Computed values

Q: What does DD-RSH-CAM give for a Cl interstitial defect in zircon-type ZrSiO₄ (remark: a lower state may be missing; this method missed its lab check)?
A: The ε(0/−) − E_v is 3.74 eV and the E_c − ε(0/−) is 4.25 eV.

Q: What does DD-r2SCAN give for La on Zr's site next to interstitial H in HfZrO4 [Pc] (an ordered alloy, in its lowest form at each charge) (remark: not checked against measurements)?
A: The ε(0/2−) − E_v is 4.22 eV, the pressure dependence of the (0/-2) level above E_V, d(E_T − E_V)/dP is 4 meV/GPa and the pressure coefficient of the (0/-2) transition level relative to the conduction band, as depth below the CBM is 9 meV/GPa.

Q: What does HSE give for a substitutional N impurity at the O site in cubic Sc₂O₃ (net spin 1 μB at charge +4 and 2 μB at charge +3, in a metastable form at charge +3) (remark: it has rearranged away from the named sites; one charge is never the lowest (negative U))?
A: The ε(4+/3+) − E_v is 3.37 eV and the E_c − ε(4+/3+) is 2.34 eV.

Task: estimate the r²SCAN result for the Ge–Sr complex (Ge(Zr)–Sr(Zr)) in monoclinic ZrO₂ [P2₁/c] (in its lowest form at each charge) (remark: the pair may not be bound; its two charges lie on unlike sites or axes; not checked against measurements).
Answer: ε(2−/4−) − E_v 3.56 eV, pressure dependence of the (-2/-4) level above E_V, d(E_T − E_V)/dP 48 meV/GPa and pressure coefficient of the (-2/-4) transition level relative to the conduction band, as depth below the CBM -47 meV/GPa

Task: estimate the HSE result for a substitutional Br impurity at the O site in α-MoO₃ (on the 4c site with 1 Mo neighbours at a mean 1.67 Å) (remark: a lower state may be missing; the host's gap is unsure; this method missed its lab check).
Answer: ε(+/0) − E_v 2.43 eV and E_c − ε(+/0) 1.09 eV

Q: What does r2SCAN+rVV10 give for an adatom of W on free-standing monolayer WSe2 (2H) under 2% biaxial compression (remark: the same atoms are lower as another defect; such values missed their lab check)?
A: The ε(+/0) − E_v is 0.30 eV, the E_c − ε(+/0) is 1.46 eV, the ε(+1/0) − E_vac is -4.96 eV, the ε(0/−) − E_v is 1.98 eV, the E_c − ε(0/−) is -0.21 eV and the ε(0/-1) − E_vac is -3.29 eV.

Task: estimate the HSE result for a substitutional Ga impurity at the Ti site in Pb₂ZrTiO₆ [R3m] (remark: a lower state may be missing; the host's gap is unsure; not checked against measurements).
Answer: ε(3+/−) − E_v 0.38 eV and E_c − ε(3+/−) 3.53 eV

Q: What does rev-vdW-DF2 give for Nb substituting for Sn in free-standing monolayer 1T-SnS₂ (remark: such values missed their lab check)?
A: The ε(+/0) − E_v is 0.75 eV, the E_c − ε(+/0) is 0.74 eV, the ε(+1/0) − E_vac is -6.20 eV, the ε(0/−) − E_v is 1.46 eV, the E_c − ε(0/−) is 0.02 eV and the ε(0/-1) − E_vac is -5.48 eV.

Task: estimate the DD-RSH-CAM + a hydrogenic model with r2SCAN's band mass result for an Au interstitial defect in ZnInGaO₄ [R3m] (remark: a lower state may be missing; spin-orbit coupling matters here, and is left out; less sure for a partly filled d or f shell; the host's gap may be too wide; this method missed its lab check).
Answer: ε(+/0) − E_v 4.46 eV and E_c − ε(+/0) 0.03 eV

Task: estimate the r2SCAN+rVV10 + spin-orbit coupling result for F on As's site in free-standing monolayer arsenene (buckled honeycomb) (remark: the same atoms are lower as another defect; such values missed their lab check).
Answer: ε(0/−) − E_v 1.47 eV, E_c − ε(0/−) 0.33 eV and ε(0/-1) − E_vac -4.08 eV

Task: estimate the HSE result for a substitutional Ru impurity at the Cd site in zinc-blende CdTe (net spin 3 μB at charge +1 and 4 μB at charge 0, in a metastable form at charge +1) (remark: a lower electronic state was found).
Answer: ε(+/0) − E_v 0.15 eV and E_c − ε(+/0) 1.36 eV

Q: What does r2SCAN with HSE06 band edges give for a substitutional Ir impurity at the Mg site in MgAl₂O₄ spinel (remark: spin-orbit coupling matters here, and is left out; less sure for a partly filled d or f shell; the host's gap may be too narrow)?
A: The ε(2+/+) − E_v is 2.20 eV, the E_c − ε(2+/+) is 4.98 eV, the ε(+/0) − E_v is 3.13 eV, the E_c − ε(+/0) is 4.05 eV, the ε(0/2−) − E_v is 5.65 eV and the E_c − ε(0/2−) is 1.53 eV.

Q: What does rev-vdW-DF2 give for Si substituting for Se in free-standing monolayer 1T-ZrSe₂ (remark: one charge is never the lowest in HSE06 (negative U); such values missed their lab check)?
A: The ε(−/2−) − E_v is 0.61 eV, the E_c − ε(−/2−) is -0.15 eV and the ε(-1/-2) − E_vac is -5.15 eV.

Task: estimate the DD-RSH-CAM result for a substitutional Re impurity at the Al site in InAl₃P₄ [P4̄3m] (an ordered alloy) (remark: spin-orbit coupling matters here, and is left out; less sure for a partly filled d or f shell).
Answer: ε(2+/+) − E_v 0.37 eV, E_c − ε(2+/+) 2.18 eV, ε(+/0) − E_v 1.01 eV, E_c − ε(+/0) 1.54 eV, ε(0/−) − E_v 2.14 eV and E_c − ε(0/−) 0.41 eV

Q: What does r2SCAN+rVV10 give for substitutional F at the S site in a freestanding 2H-WS₂ monolayer under a tensile biaxial strain of 2% (remark: such values missed their lab check)?
A: The ε(+/0) − E_v is 0.66 eV, the E_c − ε(+/0) is 0.81 eV, the ε(+1/0) − E_vac is -5.15 eV, the ε(0/−) − E_v is 1.84 eV, the E_c − ε(0/−) is -0.37 eV and the ε(0/-1) − E_vac is -3.97 eV.

Task: estimate the HSE result for the Mg–H complex (Mg(Al)–Hᵢ) in rhombohedral LaAlO₃ (in its lowest form at each charge) (remark: not checked against measurements).
Answer: ε(0/2−) − E_v 4.47 eV

Task: estimate the HSE result for F on O's site next to Zr on Hf's site in HfO2 [Pca21] (in its lowest form at each charge) (remark: not checked against measurements).
Answer: ε(+/0) − E_v 5.31 eV, pressure dependence of the (+1/0) level above E_V, d(E_T − E_V)/dP 15 meV/GPa and pressure coefficient of the (+1/0) transition level relative to the conduction band, as depth below the CBM -6 meV/GPa

Q: What does DD-r2SCAN give for a substitutional Pt impurity at the Ge site in rutile GeO₂ [P4₂/mnm] (net spin 1 μB at charge +1 and 0 μB at charge 0)?
A: The ε(+/0) − E_v is 0.93 eV and the E_c − ε(+/0) is 4.07 eV.

Task: estimate the r2SCAN with HSE06 band edges result for a substitutional Ir impurity at the Al site in Ga₃AlP₄ [P4̄3m] (an ordered alloy) (remark: spin-orbit coupling matters here, and is left out; less sure for a partly filled d or f shell; a charge may not be stable).
Answer: ε(−/2−) − E_v 2.08 eV and E_c − ε(−/2−) 0.21 eV

Q: What does DD-RSH-CAM give for a substitutional Re impurity at the Al site in ScAl₇N₈ [Cm] (an ordered alloy, on the 2a site with 4 N neighbours at a mean 1.91 Å) (remark: spin-orbit coupling matters here, and is left out; less sure for a partly filled d or f shell)?
A: The ε(3+/2+) − E_v is 1.26 eV, the E_c − ε(3+/2+) is 4.75 eV, the ε(2+/+) − E_v is 2.79 eV, the E_c − ε(2+/+) is 3.22 eV, the ε(+/0) − E_v is 3.84 eV and the E_c − ε(+/0) is 2.16 eV.

Task: estimate the HISS result for the H–O complex (Hᵢ–Oᵢ) in β-Ga₂O₃ (net spin 1 μB at charge +2 and 0 μB at charge +1) (remark: the pair isn't bound at some charges; this method missed its lab check).
Answer: ε(2+/+) − E_v 1.41 eV and E_c − ε(2+/+) 3.98 eV

Q: What does G0W0@r2SCAN + r2SCAN relaxation energies give for an Au interstitial defect in wurtzite BeO (remark: a lower state may be missing; spin-orbit coupling matters here, and is left out; less sure for a partly filled d or f shell; a charge may not be stable; the carriers may be the host's own; an unsure finite-size correction; the host's gap may be too narrow; not converged with the cell's size; not checked against measurements)?
A: The ε(4+/3+) − E_v is 0.30 eV.

Q: What does DD-RSH-CAM give for a substitutional Ru impurity at the Mg site in Mg₃CdTe₄ [P4̄3m] (an ordered alloy) (remark: spin-orbit coupling matters here, and is left out; less sure for a partly filled d or f shell)?
A: The ε(+/0) − E_v is 0.63 eV, the E_c − ε(+/0) is 2.72 eV, the ε(0/−) − E_v is 2.09 eV and the E_c − ε(0/−) is 1.26 eV.

Q: What does HSE give for a substitutional W impurity at the Zn site in zinc-blende ZnS (remark: spin-orbit coupling matters here, and is left out; less sure for a partly filled d or f shell; the host's gap may be too narrow)?
A: The ε(2+/+) − E_v is 1.51 eV, the E_c − ε(2+/+) is 1.86 eV, the ε(+/0) − E_v is 2.41 eV, the E_c − ε(+/0) is 0.97 eV, the ε(0/−) − E_v is 3.26 eV and the E_c − ε(0/−) is 0.12 eV.

Q: What does HSE give for a substitutional Re impurity at the Al site in CuAu-I GaAlAs₂ (an ordered alloy) (remark: spin-orbit coupling matters here, and is left out; less sure for a partly filled d or f shell)?
A: The ε(+/0) − E_v is 0.55 eV and the E_c − ε(+/0) is 1.30 eV.

Q: What does PBEsol on r2SCAN geometries give for interstitial Co in a-C:H (36 at.% H) (mean over cells' lowest sites) (remark: not checked against measurements; the glass is a bond-switching model; charge or spin leaves the guest in some cells; this method may prefer other sites)?
A: The ε(+/0) − E_v is 0.41 eV.

Q: What does DD-RSH-CAM give for a substitutional P impurity at the Zn site in MgZnSe₂ [P4̄m2] (an ordered alloy)?
A: The ε(+/0) − E_v is 2.17 eV, the E_c − ε(+/0) is 1.58 eV, the ε(0/−) − E_v is 2.76 eV, the E_c − ε(0/−) is 0.99 eV, the ε(−/2−) − E_v is 3.28 eV and the E_c − ε(−/2−) is 0.47 eV.

Q: What does DD-RSH-CAM give for a substitutional Mg impurity at the In site in bixbyite In₂O₃ (on the 24d site with 6 O neighbours at a mean 2.19 Å) (remark: the host's gap may be too wide; this method missed its lab check)?
A: The ε(2+/+) − E_v is 1.11 eV, the E_c − ε(2+/+) is 2.57 eV, the ε(+/−) − E_v is 2.08 eV and the E_c − ε(+/−) is 1.60 eV.

Task: estimate the DD-r2SCAN result for a substitutional Tc impurity at the Si site in zinc-blende SiGe (an ordered alloy, in its lowest form at each charge) (remark: not checked against measurements).
Answer: ε(0/−) − E_v 0.40 eV, pressure dependence of the (0/-1) level above E_V, d(E_T − E_V)/dP -5 meV/GPa and pressure coefficient of the (0/-1) transition level relative to the conduction band, as depth below the CBM -11 meV/GPa

Task: estimate the HSE result for a substitutional Co impurity at the Ta site in B-Ta₂O₅ (remark: less sure for a partly filled d or f shell; the host's gap is unsure; this method missed its lab check).
Answer: ε(4+/−) − E_v 1.24 eV, E_c − ε(4+/−) 3.51 eV, ε(−/2−) − E_v 1.27 eV, E_c − ε(−/2−) 3.48 eV, ε(2−/3−) − E_v 2.46 eV and E_c − ε(2−/3−) 2.29 eV

Task: estimate the DD-RSH-CAM result for a substitutional Zr impurity at the Al site in Al₈SbAs₇ [F4̄3m] (an ordered alloy, on the 16e site with 4 As neighbours at a mean 2.48 Å) (remark: less sure for a partly filled d or f shell; this method missed its lab check).
Answer: ε(+/0) − E_v 1.16 eV and E_c − ε(+/0) 0.62 eV

Task: estimate the r2SCAN+rVV10 result for Cl on an outer site of S in free-standing monolayer TiS3 (remark: such values missed their lab check).
Answer: ε(+/0) − E_v 0.18 eV, E_c − ε(+/0) 0.34 eV and ε(+1/0) − E_vac -5.41 eV